At the RPBE//rev-vdW-DF2 level, cleavage of hydrogen from surface-bound CH2CHCHCH2, with CH2CHCHCH and H both staying adsorbed, on Ni2Al3(10-11) terminated by aluminum (remark: not checked against measurements) shows a reaction energy for separately adsorbed reactants and products of 0.54 eV.